r2SCAN predicts that Th3IrZn3Ga2 [#189] has a volume of 21.4 Å³ per atom. r2SCAN gives TaCrH3 [#129] (spin polarisation off) a density of 10.62 g/cm³, a cohesive energy of 3.63 eV/atom and a states at Fermi level of 0.411 per eV per atom. r2SCAN predicts that LiCa2YO4 [#42] has a net magnetic moment of 0.00 μB per atom. r2SCAN predicts that AgO [Cccm] has a least plasma energy over polarisations of 2.09 eV, a share of sunlight that a flat surface absorbs of 53 % and a transmittance of daylight through a film 200 nm thick of 0.0 %. r2SCAN predicts that TbTaO4 [P2/c] has a mean screening shift of O 1s of 1.60 eV. r2SCAN+D4 predicts that CdAlCl4 [#148] has a theoretical band gap of 3.38 eV. When Bi2Te3 (R-3m) is measured, the formation enthalpy is -77.4 kJ/mol (298 K). r2SCAN+D4 gives bismuth telluride [#164] a formation energy of -0.27 eV per atom. Boltzmann equation in PET-MAD (on a structure that the potential relaxed and DFT didn't) gives SrNiF6 [#148] (temperature: 300) a mean lattice thermal conductivity at 300 K by the Boltzmann equation in a learned potential of 2.20 W/(m K), a lattice thermal conductivity in its best direction at 300 K by the Boltzmann equation in a learned potential of 3.00 W/(m K), a lattice thermal conductivity in its worst direction at 300 K by the Boltzmann equation in a learned potential of 1.90 W/(m K), a ratio of the best direction's lattice thermal conductivity to the worst's at 300 K by the Boltzmann equation in a learned potential of 1.59, a mean lattice thermal conductivity with one isotope of each element at 300 K by the Boltzmann equation in a learned potential of 2.30 W/(m K) and a mean width of the phonons, as a share of their frequency, at 300 K by the Boltzmann equation in a learned potential of 2.9 %. r2SCAN predicts that NaLi2TaS4 [#121] has a volume of 23.3 Å³ per atom. r2SCAN gives cesium hexafluorostannate [#164] a volume of 19.2 Å³ per atom. r2SCAN, of the electrons alone, at long wavelengths gives CaZrN2 [#166] a refractive index of 2.930 and a birefringence of 0.309. r2SCAN predicts that Hg16Pb7Se5 [P4/mmm] has a formation energy of -0.21 eV per atom. vdW-DF-cx predicts that BiAsF6 [#146] has a density of 4.54 g/cm³ and an energy above competing phases of 106 meV/atom. PBEsol predicts that NaSrAu4 [#44] has a density of 11.02 g/cm³ and a states at Fermi level of 0.28 per eV per atom. r2SCAN gives Ca2TlN [Cmcm] a resistivity at 300 K of 104.6 μΩ cm. rev-vdW-DF2 gives InGa3Se2S2 [#156] a volume of 24.7 Å³ per atom. r2SCAN+rVV10 predicts that AuSiP [R3m] (remark: without LO-TO splitting) has a highest zone-center phonon frequency of 565 cm⁻¹. Boltzmann equation in PET-MAD, on a structure that the potential relaxed and DFT didn't predicts that KGaSnO4 [#12] (temperature: 300) has a share of the lattice thermal conductivity that is tunnelling between modes at 300 K by the Boltzmann equation in a learned potential of 8 %, a share of the heat-carrying phonons' scattering that is by four-phonon collisions at 300 K by the Boltzmann equation in a learned potential of 5 % and a free path beyond which half of the heat is carried at 300 K by the Boltzmann equation in a learned potential of 13.7 nm. r2SCAN predicts that L21 Ru2TiGa has a formation energy of -0.68 eV per atom. r2SCAN+rVV10 gives CsSrI3 [Cmcm] a volume of 46.5 Å³ per atom. G0W0@r2SCAN gives Hg3SnF6 [#14] (gap: G0W0, wavelength: 589, thickness: 500) a theoretical band gap by G0W0 to which the spectrum is moved of 4.58 eV. r2SCAN+rVV10 gives Na2CuAs [#63] a lowest optical vibration at Γ of 99 cm⁻¹ and a highest vibration at Γ, with the longitudinal shift of 309 cm⁻¹. r2SCAN predicts that NASICON-type RbTi2(PO4)3 has a net magnetic moment of 0.00 μB per atom. r2SCAN, of the electrons alone, at long wavelengths predicts that TiB2O5 [#38] has a birefringence of 0.130 and a refractive index of 1.809.